tetragonal Hf0.5Zr0.5O2 (P42/nmc) with cation sites 6.25% occupied by Si and O sites 1.56% vacant, uncompensated, cell and ions relaxed to zero stress, single Hf15Zr15Si2O63 SQS cell / r2SCAN+rVV10 (remark: the tetragonal cell is distorted, and is tetragonal only on average) / mass density 8.028 g/cm^3
tetragonal (P42/nmc) Hf0.5Zr0.5O2 with Al on 3.12% of the cation sites and F on 1.56% of the anion sites, stress-free, one quasi-random Zr16Hf15AlO63F cell / r2SCAN+rVV10 / mass density 8.107 g/cm^3 / effective infrared-active mode frequency 182 1/cm
monoclinic (P21/c) ZrO2 with Gd on 12.5% of the cation sites, Ge on 6.25% of the cation sites and compensating vacancies on 3.12% of the O sites, stress-free, one quasi-random Zr26Gd4Ge2O62 cell / r2SCAN+rVV10 / mass density 6.016 g/cm^3 / effective infrared-active mode frequency 333 1/cm
Cu [Fm-3m, #225], random distribution of Al on the Cu sublattice, 2.9 defects per 100 lattice sites / PBEsol / ρ 9.11 g/cm^3 / ΔV/V_0 vs. the defect-free crystal with equal site count (uncertainty ≥ 0.5 percentage points) 1.1 %
P21/c Hf0.5Zr0.5O2 with 3.12% of the cations replaced by Ba, charge-balanced by O vacancies at 1.56% site concentration, coherent with the (001) plane of the polar phase at -2% biaxial strain, in its own most stable orientation, one SQS supercell (Zr16Hf15BaO63) / r2SCAN+rVV10 / mass density 8.094 g/cm^3 / effective infrared-active mode frequency 358 1/cm
solid Ru(C9H11O)(C5H5) (C9H11O has SMILES CCCC([O-])=C1C=CC=C1), molecular crystal, space group P212121, 4 formula units per primitive cell, hypothetical packing copied from the Fe analogue / rev-vdW-DF2 / ρ 1.729 g/cm^3 / smallest lattice constant 5.580 Å / median of the three unit-cell edge lengths 10.027 Å / largest unit cell dimension 20.697 Å
NiSi2 [Fm-3m], randomly placed Ni atoms on Si sites, 2.9 per 100 lattice sites, or 4% of the Si sites / PBEsol / ρ 5.05 g/cm^3 / ΔV/V_0 vs. the defect-free crystal with equal site count (uncertainty ≥ 0.5 percentage points) -1.4 %
Pca2₁ ZrO2 with 9.38% Ce on the cation sites, cell and ions relaxed to zero stress, single Zr29Ce3O64 SQS cell / r2SCAN+rVV10 / mass density 6.130 g/cm^3 / effective infrared-active mode frequency 291 1/cm
wurtzite AlN with Lu on 16.7% of the cation sites, stress-free, one quasi-random Al40Lu8N48 cell / r2SCAN+rVV10 / mass density 4.851 g/cm^3 / ω_eff,⊥ of the polar phonons (⊥ c) 626 1/cm / effective IR-active phonon frequency for E ∥ c 544 1/cm
polar o-HfO2 with 6.25% of the cations replaced by Y and 1.56% of the O sites left vacant as compensation, (001) film, +3% biaxial strain, one Hf30Y2O63 SQS / r2SCAN+rVV10 / mass density 9.708 g/cm^3 / effective infrared-active mode frequency 266 1/cm
wurtzite-structure Zn0.67Mg0.33O with 12.5% cation-site occupancy by aluminum and 6.25% charge-compensating metal-site vacancies, cell and ions relaxed to zero stress, single Zn23Mg16Al6O48 SQS cell / r2SCAN+rVV10 / mass density 4.272 g/cm^3 / ω_eff,⊥ of the polar phonons (⊥ c) 447 1/cm / effective IR-active phonon frequency for E ∥ c 386 1/cm
Al3Nb [I4/mmm], antisite disorder, D022 structure, long-range order parameter 0.00, where 1 is ordered and 0 random / PBEsol (remark: a cell changed shape, which a film might not allow) / ρ 4.41 g/cm^3 / ΔV/V_0 vs. the defect-free crystal with equal site count (uncertainty ≥ 0.5 percentage points) 4.3 %
solid Ir(C11H18P)(CO) (C11H18P has SMILES CCP(CC)CCc1cc[cH-]c1), molecular crystal, space group Pna21, 4 formula units per primitive cell, hypothetical packing copied from the Rh analogue / rev-vdW-DF2 / ρ 2.156 g/cm^3 / smallest lattice constant 9.899 Å / median of the three unit-cell edge lengths 10.943 Å / largest unit cell dimension 11.417 Å
WSi2 [I4/mmm, #139], carbon atoms inserted at random interstitial positions, 3.2 defects per 100 lattice sites / PBEsol (remark: the interstitials may not be on their most stable site) / ρ 9.79 g/cm^3 / ΔV/V_0 vs. the defect-free crystal with equal site count (uncertainty ≥ 0.5 percentage points) 2.1 %
Pca2₁ Hf0.5Zr0.5O2 with 12.5% Ce on the cation sites, (001) film, -2% biaxial strain, one Hf14Zr14Ce4O64 SQS / r2SCAN+rVV10 / mass density 8.277 g/cm^3 / effective infrared-active mode frequency 307 1/cm
Ru30Al45O25 (amorphous), generated by melt quenching / PBEsol (remark: its elements have begun to separate, so it may depend on the cell's size; a learned potential made the glass) / mass density 5.80 g/cm^3
wurtzite-type AlN with gallium substituted on 8.33% of the cation sites, cell and ions relaxed to zero stress, single Al44Ga4N48 SQS cell / r2SCAN+rVV10 / mass density 3.540 g/cm^3 / ω_eff,⊥ of the polar phonons (⊥ c) 669 1/cm / effective IR-active phonon frequency for E ∥ c 616 1/cm
indium-doped tetragonal HfO2 (space group P42/nmc) with In on 6.25% of its cation sites and compensating vacancies on 1.56% of its O sites, coherent with the (001) plane of the polar phase at 0% biaxial strain, in its own most stable orientation, one SQS supercell (Hf30In2O63) / r2SCAN+rVV10 (remark: the tetragonal cell is distorted, and is tetragonal only on average) / mass density 10.246 g/cm^3 / effective infrared-active mode frequency 245 1/cm
polar o-ZrO2 with 18.8% of the cations replaced by Tm and 4.69% of the O sites left vacant as compensation, cell and ions relaxed to zero stress, single Zr26Tm6O61 SQS cell / r2SCAN+rVV10 (remark: the polar phase is strongly distorted) / mass density 6.563 g/cm^3 / effective infrared-active mode frequency 265 1/cm
polar orthorhombic (Pca21) ZrO2 with Al on 6.25% of the cation sites and compensating vacancies on 1.56% of the O sites, (001) film at +1% biaxial strain, one quasi-random Zr30Al2O63 cell / r2SCAN+rVV10 / mass density 5.784 g/cm^3 / effective infrared-active mode frequency 272 1/cm
wurtzite-type AlN with indium substituted on 8.33% of the cation sites, (0001) film, +3% biaxial strain, one Al44In4N48 SQS / r2SCAN+rVV10 / mass density 3.587 g/cm^3 / ω_eff,⊥ of the polar phonons (⊥ c) 604 1/cm / effective IR-active phonon frequency for E ∥ c 566 1/cm
Si-doped m-Hf0.5Zr0.5O2 (space group P21/c), 6.25 cat.% Si, with uncompensated O vacancies at 3.12% of O sites, cell and ions relaxed to zero stress, single Hf15Zr15Si2O62 SQS cell / r2SCAN+rVV10 / mass density 7.697 g/cm^3 / effective infrared-active mode frequency 345 1/cm
TiSi2 [Fddd, #70], random distribution of Ti on the Si sublattice, c = 2.9/100 per lattice site, or 4% relative to Si sites only / PBEsol / ρ 4.20 g/cm^3 / ΔV/V_0 vs. the defect-free crystal with equal site count (uncertainty ≥ 0.5 percentage points) 1.2 %
silicon and tin co-doped ZrO2, monoclinic P21/c polymorph, 6.25% and 6.25% of cation sites respectively, cell and ions relaxed to zero stress, single Zr28Si2Sn2O64 SQS cell / r2SCAN+rVV10 (remark: the monoclinic phase is strongly distorted; a more distorted form of the stress-free monoclinic phase is lower) / mass density 5.780 g/cm^3 / effective infrared-active mode frequency 350 1/cm